Computed values

With SevenNet-0 (machine-learned potential), we obtain for HfZrSn2O8 (space group P222) (remark: doubtful: the cell and its end members may not have kept one structure) an E_mix (ref. HfZr3O8 and HfSn3O8, both P-42m) of -7.133 meV/atom.